| formula | symmetry | case | method | remark | result |
|---|---|---|---|---|---|
| Sn3ZnSe4 | Amm2 | on the lattice of Cd3ZnSe4 | DFT (PBEsol) | - | mean density of states in a window of roughly ±0.2 eV centred on EF 0.277 states/eV per atom |
| cubic Ag3HfS4 | P-43m, #215 | - | mBEEF | - | mean density of states in a window of roughly ±0.2 eV centred on EF 0.732 states/eV per atom |
| rhombohedral AlGa3N2As2 | R3m, #160 | fixed Ga3AlN2P2 cell | hybrid DFT (HSE06) | - | mean density of states in a window of roughly ±0.2 eV centred on EF 0.074 states/eV per atom |
| rhombohedral Al3CoTa2 | R-3m, #166 | at a pressure of 2.5 GPa | DFT (LDA) | - | mean density of states in a window of roughly ±0.2 eV centred on EF 0.760 states/eV per atom |
| orthorhombic AuTa | Cmme, #67 | at a pressure of 20 GPa | DFT (r2SCAN) | - | mean density of states in a window of roughly ±0.2 eV centred on EF 0.598 states/eV per atom; Fermi velocity averaged over the Fermi surface 5.472 10⁵ m/s |
| tetragonal ZnAuRuZr | I-4m2, #119 | - | WC | - | mean density of states in a window of roughly ±0.2 eV centred on EF 0.402 states/eV per atom; Fermi velocity averaged over the Fermi surface 5.492 10⁵ m/s |
| orthorhombic IrRuY | Imma, #74 | +3% (001) biaxial strain | hybrid DFT (HSE06) | - | mean density of states in a window of roughly ±0.2 eV centred on EF 0.682 states/eV per atom; E_strained − E_unstrained 20.23 meV/atom; average in-plane stress (tensile positive) 6.042 GPa |
| tetragonal Ni8CrV | P4/m, #83 | - | DFT (r2SCAN) | doubtful: the average over energy may be far from the value at the Fermi level itself, and can even change the other way | mean density of states in a window of roughly ±0.2 eV centred on EF 1.215 states/eV per atom |